DFT results

[transition-state theory on ωB97M-V//r2SCAN+rVV10 with a CCSD(T) cluster correction] amorphous SiO2 surface with 4.1 OH nm⁻², etch step (*O)3SiF + HF(g) → (*O)2SiF2 + *OH (HF breaking the Si-O back bond), at a site where one Si atom starts bonded to F at 1.59, O at 1.60, O at 1.63, O at 1.63 Å, 1.45 nm² cell (remark: r2SCAN+rVV10 missed its lab check on barriers; one patch of a glass that a learned potential made; one site of one small amorphous model; the reference surface relaxed to a lower form; the surface is metastable, as it has a lower form): lg(r/s⁻¹) per free surface site at 25 °C, starting from the gas at a pressure of 1 Torr = -11.0, lg(r/s⁻¹) per free surface site at 250 °C, starting from the gas at a pressure of 1 Torr = -5.2, lg(r/s⁻¹) per free surface site at 600 °C, starting from the gas at a pressure of 1 Torr = -2.0, log10 k (k in s⁻¹) at 25 °C, starting from the adsorbed state = -8.8, log10 k (k in s⁻¹) at 250 °C, starting from the adsorbed state = 0.2, log10 k (k in s⁻¹) at 600 °C, starting from the adsorbed state = 5.0
[transition-state theory on rev-vdW-DF2//r2SCAN+rVV10] otherwise clean mixed-dimer InP(001)-(2×4) surface, reaction H2(g) + CH3* → H* + CH4(g) (exchange with a surface group; the molecule's H atom bonds to the surface group's C atom, and the rest of the molecule stays on the surface) at a surface In atom, a neighbouring P bears H, 2.77 nm² cell (remark: not checked against measurements): log rate (base 10, s⁻¹ per free site) with the gas at 1 Torr as the initial state, at 400 °C = -9.2, log rate (base 10, s⁻¹ per free site) with the gas at 1 Torr as the initial state, at 550 °C = -6.8, log rate (base 10, s⁻¹ per free site) with the gas at 1 Torr as the initial state, at 700 °C = -5.1
[transition-state theory on r2SCAN+rVV10] otherwise clean AlN(11-20), reaction NH3(g) + H* → NH2* + H2(g) (exchange with a surface group; the molecule's H atom bonds to the surface group's H atom, and the rest of the molecule stays on the surface) at a surface Al atom, 1.07 nm² cell (remark: not checked against measurements; a higher saddle may lie on the way; the barrier may be largely the molecule's release from another site): log rate (base 10, s⁻¹ per free site) with the gas at 1 Torr as the initial state, at 1100 °C = 3.8, log rate (base 10, s⁻¹ per free site) with the gas at 1 Torr as the initial state, at 1350 °C = 3.6, log rate (base 10, s⁻¹ per free site) with the gas at 1 Torr as the initial state, at 1600 °C = 3.5, log10 k (s⁻¹) for barrier crossing from the adsorbed state, 1100 °C = 7.2, log10 k (s⁻¹) for barrier crossing from the adsorbed state, 1350 °C = 8.2, log10 k (s⁻¹) for barrier crossing from the adsorbed state, 1600 °C = 8.9
[transition-state theory on RPBE//r2SCAN+rVV10] Si(111) capped by a monolayer of H, one on each topmost Si, etch step (*Si)SiF3 + HF(g) → *SiH + SiF4(g) (HF breaking the last Si-Si back bond; once the site has reacted with 2 HF), 1.15 nm² cell (remark: r2SCAN+rVV10 missed its lab check on barriers): lg(r/s⁻¹) per free surface site at 25 °C, starting from the gas at a pressure of 1 Torr = -26.1, lg(r/s⁻¹) per free surface site at 250 °C, starting from the gas at a pressure of 1 Torr = -13.8, lg(r/s⁻¹) per free surface site at 600 °C, starting from the gas at a pressure of 1 Torr = -7.2
[transition-state theory on RPBE//r2SCAN+rVV10] clean (2×1)-reconstructed Si0.5Ge0.5(001) under −2.0% epitaxial strain, matched to Si, reaction PH3(g) → PH2* + H* (dissociative adsorption) at the two atoms of one dimer (bare Si and bare Si), 2.36 nm² cell (remark: r2SCAN+rVV10 missed its lab check on barriers; one random arrangement of the alloy): log rate (base 10, s⁻¹ per free site) with the gas at 1 Torr as the initial state, at 400 °C = 1.1, log rate (base 10, s⁻¹ per free site) with the gas at 1 Torr as the initial state, at 600 °C = 1.4, log rate (base 10, s⁻¹ per free site) with the gas at 1 Torr as the initial state, at 800 °C = 1.7, log rate (base 10, s⁻¹ per free site) with the gas at 1 Torr as the initial state, at 1000 °C = 1.8, log10 k (s⁻¹) for barrier crossing from the adsorbed state, 400 °C = 6.9, log10 k (s⁻¹) for barrier crossing from the adsorbed state, 600 °C = 8.2
[transition-state theory on rev-vdW-DF2//r2SCAN+rVV10] HfF4(100) with an extra HfF4 formula unit, ligand transfer F* + HCl → Cl* + HF, which hands Cl to the added Hf atom (originally bonded to 6 F), 1.52 nm² cell (remark: r2SCAN+rVV10 missed its lab check on barriers; the products lie above the transition state): lg(r/s⁻¹) per free surface site at 150 °C, starting from the gas at a pressure of 1 Torr = 3.0, lg(r/s⁻¹) per free surface site at 250 °C, starting from the gas at a pressure of 1 Torr = 2.8, lg(r/s⁻¹) per free surface site at 350 °C, starting from the gas at a pressure of 1 Torr = 2.7, log10 k (k in s⁻¹) at 150 °C, starting from the adsorbed state = 8.4, log10 k (k in s⁻¹) at 250 °C, starting from the adsorbed state = 9.3, log10 k (k in s⁻¹) at 350 °C, starting from the adsorbed state = 9.9
[transition-state theory on HSE06-D3(BJ)//r2SCAN+rVV10] clean Si(001)-(2×1), reaction AsH3(g) → AsH2* + H* (dissociative adsorption; AsH2 goes to the Si atom and H to the C atom) at the two atoms of one dimer (bare Si and bare C), 2.36 nm² cell (remark: r2SCAN+rVV10 missed its lab check on barriers): log rate (base 10, s⁻¹ per free site) with the gas at 1 Torr as the initial state, at 400 °C = 4.3, log rate (base 10, s⁻¹ per free site) with the gas at 1 Torr as the initial state, at 600 °C = 4.0, log rate (base 10, s⁻¹ per free site) with the gas at 1 Torr as the initial state, at 800 °C = 3.8, log rate (base 10, s⁻¹ per free site) with the gas at 1 Torr as the initial state, at 1000 °C = 3.7, log10 k (s⁻¹) for barrier crossing from the adsorbed state, 400 °C = 8.1, log10 k (s⁻¹) for barrier crossing from the adsorbed state, 600 °C = 9.1
[transition-state theory on HSE06-D3(BJ)//r2SCAN+rVV10] β-Si3N4(0001) with 6.0 NH2 and 6.0 NH per nm², reaction N-H* + SiH3(NSi2H6) → N-SiH2(NSi2H6)* + H2 (first ligand exchange), 1.50 nm² cell (remark: r2SCAN+rVV10 missed its lab check on barriers): log rate (base 10, s⁻¹ per free site) with the gas at 1 Torr as the initial state, at 100 °C = -7.2, log rate (base 10, s⁻¹ per free site) with the gas at 1 Torr as the initial state, at 200 °C = -5.9, log rate (base 10, s⁻¹ per free site) with the gas at 1 Torr as the initial state, at 300 °C = -5.1, log rate (base 10, s⁻¹ per free site) with the gas at 1 Torr as the initial state, at 400 °C = -4.5, log10 k (s⁻¹) for barrier crossing from the adsorbed state, 100 °C = -2.4, log10 k (s⁻¹) for barrier crossing from the adsorbed state, 200 °C = 0.4
[transition-state theory on HSE06-D3(BJ)//r2SCAN+rVV10] fluorinated monoclinic HfO2(-111), with 18.3 F per nm², ligand transfer F* + Si(CH3)4 → CH3* + SiF(CH3)3, which hands CH3 to a top Hf atom (originally bonded to 5 F and 3 O), 1.31 nm² cell (remark: r2SCAN+rVV10 missed its lab check on barriers; a higher saddle may lie on the way; other bonds change too; the products lie above the transition state; the starting site has a lower form; the surface is metastable, as it has a lower form): lg(r/s⁻¹) per free surface site at 150 °C, starting from the gas at a pressure of 1 Torr = -13.5, lg(r/s⁻¹) per free surface site at 250 °C, starting from the gas at a pressure of 1 Torr = -10.8, lg(r/s⁻¹) per free surface site at 350 °C, starting from the gas at a pressure of 1 Torr = -9.0, log10 k (k in s⁻¹) at 150 °C, starting from the adsorbed state = -7.8, log10 k (k in s⁻¹) at 250 °C, starting from the adsorbed state = -4.2, log10 k (k in s⁻¹) at 350 °C, starting from the adsorbed state = -1.8
[transition-state theory on HSE06-D3(BJ)//r2SCAN+rVV10] H-terminated Ge(110) except at the reaction site, reaction SbH3(g) → SbH2* + H* (dissociative adsorption) at two bonded surface atoms (bare Ge and bare Ge), 1.36 nm² cell (remark: r2SCAN+rVV10 missed its lab check on barriers): log rate (base 10, s⁻¹ per free site) with the gas at 1 Torr as the initial state, at 300 °C = 4.2, log rate (base 10, s⁻¹ per free site) with the gas at 1 Torr as the initial state, at 400 °C = 3.9, log rate (base 10, s⁻¹ per free site) with the gas at 1 Torr as the initial state, at 500 °C = 3.7, log10 k (s⁻¹) for barrier crossing from the adsorbed state, 300 °C = 7.5, log10 k (s⁻¹) for barrier crossing from the adsorbed state, 400 °C = 8.3, log10 k (s⁻¹) for barrier crossing from the adsorbed state, 500 °C = 8.8
[transition-state theory on r2SCAN+rVV10] F-terminated α-Al2O3(0001) (15.3 F/nm²), ligand transfer F* + AlCl(CH3)2 → Cl* + AlF(CH3)2, which hands Cl to a top Al atom (originally bonded to 3 O and 3 F; already with 1 Cl in place of as many F), 1.37 nm² cell (remark: this method missed its lab check on barriers; a lower path may exist; a surface atom is also pulled from its site; the products lie above the transition state): lg(r/s⁻¹) per free surface site at 150 °C, starting from the gas at a pressure of 1 Torr = -13.0, lg(r/s⁻¹) per free surface site at 250 °C, starting from the gas at a pressure of 1 Torr = -10.5, lg(r/s⁻¹) per free surface site at 350 °C, starting from the gas at a pressure of 1 Torr = -8.8, log10 k (k in s⁻¹) at 150 °C, starting from the adsorbed state = -5.0, log10 k (k in s⁻¹) at 250 °C, starting from the adsorbed state = -1.8, log10 k (k in s⁻¹) at 350 °C, starting from the adsorbed state = 0.4
[transition-state theory on r2SCAN+rVV10] otherwise clean GaAs(001)-c(4×4)α, reaction PH3(g) + CH3* → PH2* + CH4(g) (exchange with a surface group; the molecule's H atom bonds to the surface group's C atom, and the rest of the molecule stays on the surface) at a surface Ga atom, a neighbouring As bears H, the dimer is the middle one of its block, 1.28 nm² cell (remark: not checked against measurements): log rate (base 10, s⁻¹ per free site) with the gas at 1 Torr as the initial state, at 400 °C = -4.1, log rate (base 10, s⁻¹ per free site) with the gas at 1 Torr as the initial state, at 550 °C = -2.9, log rate (base 10, s⁻¹ per free site) with the gas at 1 Torr as the initial state, at 700 °C = -2.0, log10 k (s⁻¹) for barrier crossing from the adsorbed state, 400 °C = 1.4, log10 k (s⁻¹) for barrier crossing from the adsorbed state, 550 °C = 3.4, log10 k (s⁻¹) for barrier crossing from the adsorbed state, 700 °C = 4.8
[transition-state theory on ωB97M-V//r2SCAN+rVV10] hydrogen-terminated GaN(000-1) surface, reaction GaH(g) + H* → GaH2* (insertion in a surface bond) at a surface N atom, H on three top atoms in four, 1.05 nm² cell (remark: not checked against measurements): log rate (base 10, s⁻¹ per free site) with the gas at 1 Torr as the initial state, at 700 °C = 2.6, log rate (base 10, s⁻¹ per free site) with the gas at 1 Torr as the initial state, at 900 °C = 2.8, log rate (base 10, s⁻¹ per free site) with the gas at 1 Torr as the initial state, at 1100 °C = 2.9, log10 k (s⁻¹) for barrier crossing from the adsorbed state, 700 °C = 5.6, log10 k (s⁻¹) for barrier crossing from the adsorbed state, 900 °C = 6.9, log10 k (s⁻¹) for barrier crossing from the adsorbed state, 1100 °C = 7.8